{"formula": "CoPdS₂", "sg": "P6̄m2", "xc": "PBEsol+DMFT", "largest persistent d-electron local moment in the paramagnet [Bohr magnetons]": 0.331, "maximum instantaneous local moment of a d shell [Bohr magnetons]": 1.499, "m*/m_band": 1.380}
{"formula": "Mo₅Ni₂", "sg": "C2/m", "case": "9 GPa", "xc": "HSE06 hybrid DFT", "calculated band gap [eV]": 0.00}